DFT results

ordered Ta0.75Nb0.25Cr2 (P-4m2)
functional: r2SCAN+rVV10
remark: doubtful: it includes the strain energy of another functional's geometry
alloy formation enthalpy from the Fd-3m parent compounds TaCr2 and NbCr2: 0.075 meV/atom